First-principles data

compound; space group; functional; result
HfO8P2Sr; C2/m; r2SCAN; "closest P–O contact distance 1.50 Å; closest Hf–O contact distance 2.02 Å; closest Sr–O contact distance 2.60 Å"
InO12P3Zr2; R-3c; r2SCAN; "closest P–O contact distance 1.53 Å; closest Zr–O contact distance 2.07 Å; closest In–O contact distance 2.90 Å"
C3Nb2V2; C2/m; r2SCAN; "closest V–C contact distance 2.02 Å; closest Nb–C contact distance 2.15 Å"
Ag2AsCuO4; P1; r2SCAN; "closest As–O contact distance 1.69 Å; closest Cu–O contact distance 1.90 Å; closest Ag–O contact distance 2.35 Å"
cadmium metaarsenate; P-31m; r2SCAN; "closest As–O contact distance 1.83 Å; closest Cd–O contact distance 2.31 Å"
AlCr4CuTe8; F-43m; r²SCAN+rVV10; "closest Cu–Te contact distance 2.59 Å; closest Al–Te contact distance 2.62 Å; closest Cr–Te contact distance 2.71 Å"
CaLaMnNbO6; Pc; r²SCAN+U; "closest Nb–O contact distance 1.98 Å; closest Mn–O contact distance 2.15 Å; closest Ca–O contact distance 2.35 Å; closest La–O contact distance 2.37 Å"
AgF5Ge; C2/c; r2SCAN; "closest Ge–F contact distance 1.77 Å; closest Ag–F contact distance 2.53 Å"
CaCo3O12V4; P1; r²SCAN+U; "closest V–O contact distance 1.79 Å; closest Co–O contact distance 1.98 Å; closest Ca–O contact distance 2.51 Å"
Ca3S2Se; P-3m1; r2SCAN; "closest Ca–S contact distance 2.86 Å; closest Ca–Se contact distance 2.93 Å"
BaO5PtY2; P4/mbm; r2SCAN; "closest Pt–O contact distance 2.01 Å; closest Y–O contact distance 2.22 Å; closest Ba–O contact distance 2.94 Å"
CNiY; P4_2/mmc; r2SCAN; "closest Ni–C contact distance 1.81 Å; closest Y–C contact distance 2.51 Å"